Simulation summary

DFT-LDA predicts that trigonal Sn4CuAuNi2 (P-3m1) has an average DOS within approximately ±0.4 eV of the Fermi level of 0.423 states/eV per atom. HISS gives InGaSe2 (P4/mmm) an average DOS within approximately ±0.4 eV of the Fermi level of 0.316 states/eV per atom. DFT (PBEsol) gives monoclinic Sn2Sb2O7 (C2/m) an average DOS within approximately ±0.4 eV of the Fermi level of 0.201 states/eV per atom. DFT-LDA gives NbB (Pnma) an average DOS within approximately ±0.4 eV of the Fermi level of 0.239 states/eV per atom. GFN1-xTB (tight binding) predicts that TaWMo2S8 (Cm) (-3.6% biaxial strain in the (100) plane) has an average DOS within approximately ±0.4 eV of the Fermi level of 0.374 states/eV per atom, a strain energy of 30.82 meV per atom and an average in-plane stress (tensile positive) of -8.584 GPa. DFT-LDA gives orthorhombic Ta3HfBe8 (Fmmm) an average DOS within approximately ±0.4 eV of the Fermi level of 0.366 states/eV per atom. r2SCAN meta-GGA gives trigonal FeMn2Ba3O9 (P3m1) an average DOS within approximately ±0.4 eV of the Fermi level of 0.459 states/eV per atom, a spin polarization P close to the Fermi level of 30.36 % and a largest single-site spin moment (m_max) of 3.564 μB. HISS predicts that orthorhombic Pb5In7 (Pmm2) (+2.25% equibiaxial strain in (001), other strain components zero) has an average DOS within approximately ±0.4 eV of the Fermi level of 0.417 states/eV per atom and an average in-plane stress (tensile positive) of 1.858 GPa. r2SCAN meta-GGA predicts that hexagonal Ga4Hf5 (P63/mcm) (lattice fixed to that of Hf5Al4) has an average DOS within approximately ±0.4 eV of the Fermi level of 0.810 states/eV per atom, a modulus of rigidity (Hill average) of 37.68 GPa, a Hill Young's modulus EH of 101.8 GPa, a stiffness matrix element C11 of 200.5 GPa, a stiffness matrix element C12 of 92.65 GPa and a stiffness matrix element C13 of 65.76 GPa. DFT (PBEsol) gives Nb7C2N5 (Immm) (-2% biaxial strain in the (010) plane) an average DOS within approximately ±0.4 eV of the Fermi level of 0.432 states/eV per atom, a strain energy of 20.58 meV per atom and an average in-plane stress (tensile positive) of -16.08 GPa. r2SCAN meta-GGA gives CaOs4Sb12 (Im-3) (on the lattice of CaFe4Sb12) an average DOS within approximately ±0.4 eV of the Fermi level of 0.612 states/eV per atom. HSE06 hybrid DFT gives monoclinic PbCo2La2Ge3Si2 (C2) an average DOS within approximately ±0.4 eV of the Fermi level of 0.280 states/eV per atom. optB88-vdW gives trigonal BiSnCu2 (P3m1) an average DOS within approximately ±0.4 eV of the Fermi level of 0.372 states/eV per atom. WC gives hexagonal AlNbTiC (P63mc) an average DOS within approximately ±0.4 eV of the Fermi level of 0.354 states/eV per atom. DFT-LDA predicts that tetragonal Zr8C4O (P-4m2) (+1% equibiaxial strain in (001)) has an average DOS within approximately ±0.4 eV of the Fermi level of 0.569 states/eV per atom. DFT-LDA predicts that tetragonal Cu4ScSb2 (P42/mnm) has an average DOS within approximately ±0.4 eV of the Fermi level of 0.371 states/eV per atom. DFT (PBEsol) gives orthorhombic dizirconium silicide (Pnma) an average DOS within approximately ±0.4 eV of the Fermi level of 0.999 states/eV per atom and a relative energy vs. the P4/nmm polymorph of 6.02 meV per atom. DFT (PBEsol) gives triclinic Zr7Hf2C6 (P1) an average DOS within approximately ±0.4 eV of the Fermi level of 0.514 states/eV per atom. DFT-LDA predicts that Ag4InGa (Cmcm) has an average DOS within approximately ±0.4 eV of the Fermi level of 0.245 states/eV per atom. r2SCAN meta-GGA predicts that orthorhombic CuPd2Mo (Fmmm) has an average DOS within approximately ±0.4 eV of the Fermi level of 0.850 states/eV per atom. HSE06 hybrid DFT predicts that Zn2SbTi3O8 (R-3m) (+2% biaxial strain in the (10-10) plane) has an average DOS within approximately ±0.4 eV of the Fermi level of 0.198 states/eV per atom. rev-vdW-DF2 gives trigonal Pb2W2S5Se3 (P3m1) (under 2 GPa) (remark: doubtful: this method may have relaxed the cell to another structure than the given one) an average DOS within approximately ±0.4 eV of the Fermi level of 0.536 states/eV per atom. DFT (PBEsol) gives orthorhombic CoZrGe (Pnma) (under uniaxial strain of +2% in the [010] direction) an average DOS within approximately ±0.4 eV of the Fermi level of 0.742 states/eV per atom, a strain energy of 3.584 meV per atom and an axial stress under uniaxial loading (tensile positive) of 3.612 GPa. SCAN gives anticotunnite dimagnesium germanide (+1.6% equibiaxial strain in (001)) an average DOS within approximately ±0.4 eV of the Fermi level of 0.177 states/eV per atom. r²SCAN-L gives tetragonal Co2La3O7 (I4/mmm) (remark: doubtful) an average DOS within approximately ±0.4 eV of the Fermi level of 0.360 states/eV per atom, a spin polarization P close to the Fermi level of 7.91 % and a largest single-site spin moment (m_max) of 0.590 μB. PBEsol+D3 predicts that trigonal Zn5CuO6 (P3m1) has an average DOS within approximately ±0.4 eV of the Fermi level of 0.286 states/eV per atom, a spin polarization P close to the Fermi level of -22.57 % and a largest single-site spin moment (m_max) of 0.297 μB. r²SCAN+SOC predicts that copper(II) aluminate spinel (under uniaxial strain of -1% in the [001] direction) (remark: doubtful: the cells may differ in a second way, such as a distortion that only some of them made, so their differences needn't come from the stated change) has an average DOS within approximately ±0.4 eV of the Fermi level of 0.260 states/eV per atom and a largest single-site spin moment (m_max) of 0.701 μB. MN15-L predicts that tetragonal Ag2Cr (I4/mmm) has an average DOS within approximately ±0.4 eV of the Fermi level of 0.326 states/eV per atom and a largest single-site spin moment (m_max) of 4.101 μB. r²SCAN+rVV10 predicts that monoclinic MnNbSe5 (P21/m) (remark: not the ground state) has an average DOS within approximately ±0.4 eV of the Fermi level of 0.304 states/eV per atom, a spin polarization P close to the Fermi level of 59.77 % and a largest single-site spin moment (m_max) of 3.736 μB. HSE03 predicts that trigonal CrNb3Zr2N6 (P3m1) (antiferromagnetic order between adjacent (10-10) planes) has an average DOS within approximately ±0.4 eV of the Fermi level of 0.319 states/eV per atom and a largest single-site spin moment (m_max) of 2.403 μB. r²SCAN+rVV10 gives Hf3PtS4Te4 (P2/m) an average DOS within approximately ±0.4 eV of the Fermi level of 0.259 states/eV per atom. HSE06 hybrid DFT gives tetragonal VTi2CN2 (I4mm) (under 8 GPa) an average DOS within approximately ±0.4 eV of the Fermi level of 0.333 states/eV per atom.